Simulation summary

| Compound | Space group | Functional | Remark | E$_f$ [eV/atom] |
|---|---|---|---|---|
| Ta6MoW4Ir | Imm2 | HSE06 | - | -0.28 |
| HfPt$_2$NiGe$_2$ | P$\bar{4}$m2, tetragonal | MS1 | doubtful: it includes the strain energy of another functional's geometry | -0.51 |
| CaYSeS | R3m | PBEsol | - | -2.06 |
| Mg$_6$TiO$_8$ | Fm$\bar{3}$m, cubic | RPA@r2SCAN | - | -3.07 |